Q: What does r²SCAN+rVV10 with HSE06 band edges give for substitutional N on the Te site in InGa₂Te₃ (space group C2/m, No. 12) (site multiplicity 4, Wyckoff letter i, coordinates 0.15, 0, 0.05)?
A: The N_unpaired (q = +1) is 0.00, the N_unpaired (q = 0) is 1 and the N_unpaired (q = -1) is 0.00.

Q: What does r²SCAN+rVV10 with HSE06 band edges give for substitutional Ni on the Zn site in CsTmZnSe₃ (space group Cmcm, No. 63)?
A: The N_unpaired (q = +1) is 3, the N_unpaired (q = 0) is 2, the N_unpaired (q = -1) is 1 and the N_unpaired (q = -2) is 0.00.

Task: estimate the r²SCAN+rVV10 with HSE06 band edges result for a Se vacancy defect in La₄N₂Se₃ (space group C2/c, No. 15) (Wyckoff 4e, x = 0, y = 0.4, z = 0.25) (remark: further charges may be stable).
Answer: N_unpaired (q = +2) 0.00, N_unpaired (q = +1) 1 and N_unpaired (q = 0) 0.00

Q: What does r²SCAN with HSE06 band edges give for an Y vacancy defect in Y₄Ti₃GeO₁₄ (space group R-3m, No. 166) (3a site at (0, 0, 0))?
A: The N_unpaired (q = +3) is 0.00, the N_unpaired (q = +1) is 2, the N_unpaired (q = 0) is 1, the N_unpaired (q = -1) is 0.00 and the N_unpaired (q = -3) is 0.00.

Task: estimate the r²SCAN with HSE06 band edges result for F on O's site in delafossite AgScO2 (space group R-3m).
Answer: N_unpaired (q = +1) 0.00, N_unpaired (q = 0) 1 and N_unpaired (q = -1) 0.00

Task: estimate the r²SCAN with HSE06 band edges result for substitutional Ti on the Ta site in monoclinic LaTaO₄.
Answer: N_unpaired (q = +2) 1, N_unpaired (q = +1) 0.00, N_unpaired (q = -1) 0.00 and N_unpaired (q = -2) 1

Q: What does r²SCAN with HSE06 band edges give for Li on Sr's site in SrSnTeO6 (space group P312) (remark: further charges may be stable)?
A: The N_unpaired (q = 0) is 1 and the N_unpaired (q = -1) is 0.00.

Task: estimate the r²SCAN+rVV10 with HSE06 band edges result for an As self-interstitial in Ba₂MgAs₂ (space group Cmc2₁, No. 36).
Answer: N_unpaired (q = +1) 0.00, N_unpaired (q = 0) 1 and N_unpaired (q = -1) 0.00